First-principles data

We ran HSE06+SOC on holes in RbSbO2 [C2/c] and found that its thermoelectric power at 900 K and a carrier density of 1e+18 cm⁻³ is 807 μV K⁻¹, its thermoelectric power at 900 K and a carrier density of 1e+19 cm⁻³ is 608 μV K⁻¹, its thermoelectric power at 900 K and a carrier density of 1e+20 cm⁻³ is 409 μV K⁻¹ and its thermoelectric power at 900 K and a carrier density of 1e+21 cm⁻³ is 208 μV K⁻¹. We ran HSE06+SOC on hole carriers in ZnAl2Se4 (zinc aluminum selenide) [#82] and found that its thermoelectric power at 900 K and a carrier density of 1e+18 cm⁻³ is 762 μV K⁻¹, its thermoelectric power at 900 K and a carrier density of 1e+19 cm⁻³ is 564 μV K⁻¹, its thermoelectric power at 900 K and a carrier density of 1e+20 cm⁻³ is 367 μV K⁻¹ and its thermoelectric power at 900 K and a carrier density of 1e+21 cm⁻³ is 183 μV K⁻¹. When hole carriers in Ba2LaAg5S6 (barium lanthanum silver sulfide) [#12] is calculated with HSE06+SOC, the thermoelectric power at 900 K and a carrier density of 1e+18 cm⁻³ is 696 μV K⁻¹, the thermoelectric power at 900 K and a carrier density of 1e+19 cm⁻³ is 498 μV K⁻¹, the thermoelectric power at 900 K and a carrier density of 1e+20 cm⁻³ is 305 μV K⁻¹ and the thermoelectric power at 900 K and a carrier density of 1e+21 cm⁻³ is 143 μV K⁻¹. We ran HSE06+SOC on hole carriers in PbZrO3 (lead zirconium oxide) [#99] and found that its thermoelectric power at 900 K and a carrier density of 1e+18 cm⁻³ is 647 μV K⁻¹, its thermoelectric power at 900 K and a carrier density of 1e+19 cm⁻³ is 449 μV K⁻¹, its thermoelectric power at 900 K and a carrier density of 1e+20 cm⁻³ is 257 μV K⁻¹ and its thermoelectric power at 900 K and a carrier density of 1e+21 cm⁻³ is 108 μV K⁻¹.